First-principles data

Within transition-state theory on r2SCAN+rVV10, the reaction O-H* + AsH3 → O-AsH2* + H2 on non-crystalline HfO2 with 6.7 surface OH groups per square nanometer (at a gas pressure of 10 Pa, in a 1.19 nm² simulation cell) (remark: this method missed its lab check on sticking probabilities; a lower path may exist; one patch of a glass that a learned potential made; with estimated vibrations) is found to have a common logarithm of the net per-site reaction rate in s⁻¹ at 150 °C, competition from other reactions ignored of -20.9, a common logarithm of the net per-site reaction rate in s⁻¹ at 250 °C, competition from other reactions ignored of -16.7, a common logarithm of the net per-site reaction rate in s⁻¹ at 350 °C, competition from other reactions ignored of -13.8 and a common logarithm of the net per-site reaction rate in s⁻¹ at 450 °C, competition from other reactions ignored of -11.7.